First-principles data

HSE06 run on zincite (zinc(II) oxide), Ag_{Zn}, charge 0, spin 1/2, about C3v symmetry, nucleus: Zn with 4 O at 1.96 to 2.00 Å, 3.26 Å from the atom with the most spin, mean of 3 alike finished: C_Q(⁶⁷Zn) = 8.62 MHz, asymmetry of the EFG tensor = 0.54, spin density integrated over the atom's Voronoi cell = 0.002 electrons, atomic s spin population ρ_s (PAW sphere) = -0.002 electrons, integrated p spin density inside the atomic PAW sphere = -0.002 electrons, d-orbital spin population in the atom's PAW sphere = 0.005 electrons
RPBE run on a 3-atom Ru cluster on TiN(111), with a full layer of O in the places of the next N, and H on one O in three, unreacted with the surface (remark: the same calculation in r2SCAN+rVV10 missed its lab check; rests on an intact structure that is metastable against reacting with the surface; its magnetic state differs between methods; an idealized termination) finished: energy of the heaped or upright form less the flat-lying form = -1.38 eV
r2SCAN-D4//ωB97X-D3(BJ) run on SiH(NiPr2)⁻ formation by electron attachment to gas-phase SiH2(NiPr2) with loss of a neutral hydrogen atom (remark: not checked against measurements) finished: thermodynamic threshold energy at 0 K = 2.05 eV
ωB97M-V/SMD//B3LYP-D4 run on TS1 (aqueous Hf–O cleavage by HF2⁻, Hf(OH)3-OHf(OH)3 cluster model of HfO2), 2 further explicit waters, etchant at 1 mol/L, a path on which the metal first binds the new group; at this point: Hf-F forms finished: WBI of the Hf–O bond to the leaving group = 0.92, q_IAO(central Hf) = 1.78 e, partial charge on the leaving oxygen from intrinsic atomic orbital analysis = -0.87 e, bond order (Wiberg) of the nascent Hf–F bond = 0.08
rev-vdW-DF2 run on Rh(cyclo[CCHCHCHCH])(CO)2 adsorbed on Si-terminated MnP-type RhSi(011) (axes b < a < c) finished: d(Rh_ads–Si_surf), shortest = 2.41 Å, shortest bond from adsorbate Rh to surface Rh = 2.77 Å, d(C_ads–Rh_surf), shortest = 2.11 Å, d(C_ads–Si_surf), shortest = 1.96 Å, longest Rh–C bond in the adsorbed species = 2.18 Å, maximum C–C bond distance in the adsorbate = 1.54 Å
ωB97X-D3(BJ) run on reactant complex of the gas-phase silylation Cu(iPr-amd) + SiH4 → Cu(SiH3) + HiPr-amd, singlet; HiPr-amd: N,N'-diisopropylacetamidine, iPr-amd: N,N'-diisopropylacetamidinate finished: S − S(separated reactants) at 298 K and 1 bar = -140.3 J/(mol K), d(Cu–H) of the additional bond between the reactants = 1.55 Å, Cu-H MBO (additional reactant–reactant bond) = 0.43, q_Hirshfeld (first reactant fragment) = 0.05 e
r2SCAN+rVV10 run on H2O on unpassivated InAs(110), not dissociated, surface concentration 0.64E14 cm-2 finished: E_def(surface) = 0.09 eV, adsorbate distortion energy = 0.01 eV, interaction energy (E_int) of the distorted fragments, adsorbate and surface = -0.98 eV, nonlocal vdW term of the adsorption energy = -0.11 eV, change in vibrational zero-point energy (ZPE) due to adsorption = 0.08 eV, highest harmonic ν̃ of the adsorbate = 3616 cm^-1
r2SCAN-D4//ωB97X-D3(BJ) run on gas-phase bond fission of RuOBr yielding RuBr + O (remark: not checked against measurements; a ground state's spin is unsure) finished: BDE(0 K) = 5.15 eV
RPBE//rev-vdW-DF2 run on surface step cyclo[CH(SiH3)CHCHCHCH]* → cyclo[CH(SiH2)CHCHCHCH]* + H* on the Ni-terminated δ-Ni2Si(100) surface, axes b < a < c (remark: not checked against measurements) finished: reaction energy for separately adsorbed reactants and products = -0.12 eV
r2SCAN ΔSCF on r2SCAN+rVV10 geometries run on amorphous Si2N2O with 1.7 NH2, 3.4 OH and 3.4 NH per nm², surface O atom (bonded to H and Si; 1.0 Å below the surface's top heavy atom; one of 3 alike) (remark: its lab check passed, but had no case like this; one small patch, and a learned potential made the glass; the surface is metastable, as it has a lower form) finished: O 1s CEBE (vs. vacuum, calibrated to one measured line) = 537.09 eV, E_B(O 1s) − E_B(substrate O 1s) = 0.74 eV, O 1s initial-state shift vs. the substrate line = -0.11 eV, final-state contribution to the O 1s core-level shift relative to the substrate peak = 0.85 eV
RPBE on r2SCAN geometries run on vanadium mononitride (space group P-6m2), Al solute, chemical potentials bounded by the elemental phases or spontaneous vacancy formation, competing compounds not considered (remark: the same calculation in r2SCAN missed its lab check; a structure wasn't relaxed in its final electronic state; this route is in doubt) finished: equilibrium activation energy for diffusion by the V vacancy mechanism, relative to its most stable site (V-rich limit) = 6.00 eV, equilibrium activation energy Q for diffusion via N vacancies in the V-rich limit, measured from its lowest-energy site = 7.45 eV, equilibrium activation energy Q for diffusion via V vacancies in the N-rich limit, measured from its lowest-energy site = 4.05 eV, equilibrium activation energy Q for diffusion via N vacancies in the N-rich limit, measured from its lowest-energy site = 13.28 eV
r2SCAN with HSE06 band edges run on hafnium zirconate (space group P-1), Ta_{Hf}, atomically ordered alloy (remark: this method missed its lab check on levels) finished: zero-phonon line energy E_ZPL for capture of a hole by the defect with charge 0 = 4.50 eV, structural relaxation energy after a defect of charge 0 captures a hole = 0.74 eV, avg. phonon energy (h⁺ capture at q = 0) = 79 meV, lower limit on the Huang–Rhys factor for hole capture by a center of charge 0 = 9.3, crossing-point barrier for nonradiative multiphonon hole capture by the center in charge state 0 = 4.78 eV, PL band width W(300 K) for hole capture by the 0 state = 0.60 eV
PBE0-D3(BJ)//ωB97X-D3(BJ) run on gaseous NiS, name: nickel monosulfide (remark: not checked against measurements; the double hybrid and the other functionals disagree; not a one-electron transition, so may not be a spectrum's first strong band) finished: VEA = 1.70 eV
ωB97M-V//ωB97X-D3(BJ) run on the gas-phase dissociation Y(EtCp) → Y + EtCp (remark: not checked against measurements; a ground state's spin is unsure; an atom's spin-orbit lowering may be too small) finished: BDE(0 K) = 4.00 eV
r2SCAN with HSE06 band edges run on zirconium oxide (space group Pca21), Pt_{i} (remark: a lower state may be missing; the guest may have taken a host atom's site; spin-orbit coupling matters here, and is left out; less sure for a partly filled d or f shell; the carriers may be the host's own; a charge may not be stable; the host's gap may be too narrow) finished: transition level (2-/4-) above E_v = 5.11 eV, transition level (2-/4-) below E_c = 0.39 eV
r2SCAN+rVV10 run on amorphous InGaZnO4 with 6.9 OH per nm², reaction O-H* + O-Zr(NEtMe)3* → (O)2Zr(NEtMe)2* + HNEtMe (later ligand exchange; following O-H* + Zr(NEtMe)4 → O-Zr(NEtMe)3* + HNEtMe; the grafted Zr is bonded to one O and one OH of the surface), 1.16 nm² cell (remark: this method missed its lab check on barriers; a higher saddle may lie on the way; may be largely strain; one patch of a glass that a learned potential made; the saddle covers only a later part of the step; the saddle may be that of another motion) finished: activation energy relative to the initial point of the path = 0.08 eV
r2SCAN on HSE06 geometries run on c-elemental silicon, Ti_{Si}, charge -1, spin 1/2, about D2d symmetry, nucleus: Si with 4 Si at 2.36 Å, 6.66 Å from the atom with the most spin, mean of 8 alike (remark: sensitive to the k-mesh) finished: spin density integrated over the atom's Voronoi cell = 0.001 electrons
transition-state theory on HSE06-D3(BJ)//r2SCAN+rVV10 run on methyl-functionalized amorphous SiO2 (model of SiOCH) with 2.8 Si-CH3/nm² and 1.4 OH/nm², reaction O-H* + AlMe3 → O-AlMe2* + CH4 (AlMe3 = trimethylaluminium), 1.45 nm² supercell, gas pressure 10 Pa (remark: not checked against measurements; one patch of a glass that a learned potential made; the slab may have a lower form) finished: Arrhenius-form activation energy for release of the gaseous product from the surface at 250 °C = 0.06 eV, log10(k_des/s⁻¹) of the gaseous product at 250 °C = 12.8
r2SCAN run on copper (space group Fm-3m), Ag_Cu–F_Cu defect pair, supercell of 108 sites, pair distance 3.02 Å, ideal sites 3.57 Å apart, 4 shared host neighbours (remark: this method missed its lab check on indium's pairs in Cu and Ag) finished: binding energy (positive for attraction) = 0.038 eV
HSE06-D3(BJ)//r2SCAN+rVV10 run on non-crystalline HfO2 with 6.7 surface OH groups per square nanometer, reaction [C5H7O2]* + Hf(NEtMe)4 → NEtMe* + [C5H7O2]Hf(NEtMe)3* (Hf(NEtMe)4 = tetrakis(ethylmethylamido)hafnium) at a full inhibitor layer of acetylacetone (enol) (bound by Hacac + OH* → C5H7O2* + H2O; 3.3 per nm²), less one molecule per cell,, supercell area of 1.19 nm² (remark: not checked against measurements; crowded by its periodic images; from a constrained structure, not a true saddle; one patch of a glass that a learned potential made) finished: activation energy E_a referenced to the adsorbed state = 2.41 eV
HSE06 run on wurtzite AlN (space group P63mc), P on N's site, charge +3, spin 1/2, about C1 symmetry, nucleus: Al with 4 N at 1.87 to 1.91 Å, 4.97 Å from the atom with the most spin (remark: a lower, rearranged state exists; the isotropic part lacks core polarization) finished: ²⁷Al principal hyperfine constant A_ii (smallest in magnitude) = 5.76 MHz, intermediate-magnitude principal component of A(²⁷Al) = 5.83 MHz, principal ²⁷Al hyperfine coupling of largest magnitude = 11.6 MHz
r2SCAN+rVV10 run on phosphosilicate glass with one P to eight Si (modelled as Si32P4O74), one HCl molecule, at one cell's bottleneck, in a ring of 9 Si, 1 P and 10 O atoms, centred 2.23 Å from the nearest atom of the undisturbed glass, closest contact H to O 2.14 Å, at the transition state (remark: the glass is a bond-switching model; for the intact gas, which may also react with the glass) finished: guest harm. vib. freq. (highest, glass fixed) = 2870 cm^-1, guest harm. vib. freq. (2nd highest, glass fixed) = 580 cm^-1, rigid-host harmonic frequency ω of guest mode 3 (in descending order of frequency) = 380 cm^-1, harmonic wavenumber ν̃ of the 4th highest guest mode in a rigid glass matrix = 250 cm^-1, harmonic wavenumber ν̃ of the 5th highest guest mode in a rigid glass matrix = 180 cm^-1
RPBE//rev-vdW-DF2 run on decomposition of surface-bound CH into carbon and H adatoms on Ir(211) (remark: not checked against measurements) finished: reaction energy for separately adsorbed reactants and products = 0.12 eV
rev-vdW-DF2 run on the reaction Pt(CH3)3Cp(g) + 1/2 Si2H6(g) → PtSi(s) + CpH(g) + 3/2 C2H4(g) + 5/2 H2(g) (remark: this method missed its lab check, putting depositions too far uphill) finished: reaction energy without zero-point or thermal corrections = -1.37 eV, Δ_rG at 200 °C, p_i = 1 bar for every gas = -3.67 eV, Δ_rG at 300 °C, p_i = 1 bar for every gas = -4.08 eV, Δ_rG at 400 °C, p_i = 1 bar for every gas = -4.49 eV